First-principles data

Q: What does vdW-DF3-opt2 give for S2 Sc2 Se1 in Fdd2, no. 43 (remark: doubtful: it includes the strain energy of another functional's geometry)?
A: The energy relative to the composition-weighted average of Sc2S3 and Sc2Se3 in their Fddd forms is 6.831 meV/atom.